Calculations on rhombohedral Li2NbVF6 [R3] with r²SCAN (remark: doubtful) yield an electron effective mass of 5.44 electron masses.
Measurements on unstrained HfO2 (phase not stated) find a density of 10.108 g/cm³ (X-ray diffraction). Calculations on anatase HfO2 (under biaxial strain of -1% in the (001) plane) with GGA-PBE yield a lattice constant a of 3.965 Å, a lattice constant c of 10.71 Å, a density of 8.299 g/cm³, a mean distance to the nearest neighbour of 2.053 Å, a shortest distance from O to its first shell of neighbours of 2.053 Å and a longest distance from O to its first shell of neighbours of 2.146 Å.
With GGA-PBE, we obtain for tetragonal ScGaAlN3 [I4mm] a volume of 10 Å³ per atom.
With LDA, we obtain for trigonal SnPt2Se6 [P-3m1] a calculated band gap of 0.0 eV.
In the lab, Fe (bct, I4/mmm) shows a saturation moment per atom of 2.2 μB (40 K, 0.8 nm film on MgO(001), Au capped, polarised neutron reflection). With LAK, we obtain for tetragonal Fe [I4/mmm] a magnetic moment of 0.0 μB per atom.
Calculations on orthorhombic LiTaO3 [Pnma] with GGA-PBE (remark: doubtful: it includes the strain energy of another functional's geometry) yield an energy relative to the Cmcm structure of -35.50 meV/atom.
With GGA-PBE, we obtain for tetragonal Ca2FeNbO6 [P4/mmm] a formation energy of -2.5 eV per atom.
With WC, we obtain for orthorhombic TaW4 [Fmmm] a density of states within about 0.2 eV of the Fermi level of 0.395 states/eV per atom.
Experiment gives TiP (hexagonal, P63/mmc) a formation enthalpy of -283 kJ/mol (298 K). With AM05, we obtain for cubic TiP [Fm-3m] (initially in the B1 phase) (remark: doubtful: it includes the strain energy of another functional's geometry) a formation energy of -1.2 eV per atom.
Calculations on Si4Ge3C [Pm] with GGA-PBE yield a lattice constant a of 6.495 Å, a lattice constant b of 3.743 Å, a lattice constant c of 6.581 Å, a density of 3.764 g/cm³, a mean distance to the nearest neighbour of 2.210 Å and a β of the conventional cell of 109.3 °.
With GGA-PBE, we obtain for monoclinic Mn4ZnO8 [C2/m] a lattice constant a of 10.00 Å, a lattice constant b of 5.854 Å, a lattice constant c of 6.042 Å, a density of 4.648 g/cm³, a mean distance to the nearest neighbour of 1.945 Å and a β of the conventional cell of 123.4 °.
Calculations on fluorite-type PtSn2 with PET-OMat-S (machine-learned potential) yield a longitudinal speed of sound in a polycrystal of 3.105 km/s, a transverse speed of sound in a polycrystal of 0.684 km/s and an elastic Debye temperature of 81.36 K.
With LDA, we obtain for orthorhombic LiLaVAs2 [Pmmm] a volume of 18 Å³ per atom.
With PW91, we obtain for trigonal NbSiC2 [P3m1] a density of states within about 0.2 eV of the Fermi level of 0.227 states/eV per atom.
With RPBE, we obtain for hexagonal MoSeS [P-6m2] an electron effective mass of 0.67 electron masses.
Experimentally, Al0.5In0.5N (alloy, wurtzite, P63mc) has an optical gap of 2.56 eV (film, sputtered on sapphire, degenerate n-type 10^20-10^21 cm-3, Burstein-Moss shifted). Calculations on trigonal InAlN2 [P3m1] (+2.25% axial strain in the [1-100] direction) with HSE06@PBE yield a calculated smallest direct gap of 2.019 eV.
With LDA, we obtain for Sn2BiTaO6 [Fm-3m] a hole mass (harmonic mean over directions) of 0.337 m_e.
In experiments on TaN (phase not stated), the formation enthalpy is -250.8 kJ/mol (298.15 K). With r2SCAN+rVV10, we obtain for theta-TaN [P-6m2] a formation energy of -1.4 eV per atom.
Calculations on orthorhombic InAuO [Cmme] (external pressure of 6 GPa) with GGA-PBE yield a lattice constant a of 6.225 Å, a lattice constant b of 8.630 Å, a lattice constant c of 4.179 Å, a density of 9.697 g/cm³, a mean distance to the nearest neighbour of 2.118 Å and a shortest distance from In to its first shell of neighbours of 2.297 Å.
Calculations on tetragonal LaBiAl2O6 [I-42m] with revPBE yield a calculated smallest direct gap of 2.754 eV.
Calculations on HfRuN2 [P-6m2] with GGA-PBEsol yield a density of states within about 0.2 eV of the Fermi level of 0.665 states/eV per atom and a mean Fermi velocity of 2.822 10⁵ m/s.
With GGA-PBE, we obtain for monoclinic LiCa4GaAs4 [Cm] (+1.6% axial strain in the [001] direction) a volume of 25 Å³ per atom.
With GGA-PBE, we obtain for hexagonal Li3Cl2Br [P-6m2] (remark: without LO-TO splitting) a highest zone-center phonon of 401 cm⁻¹.
With GGA-PBE, we obtain for CuAu-ordered AlGaAs2 (under biaxial strain of -1.5% in the (110) plane) a calculated band gap of 0.9 eV.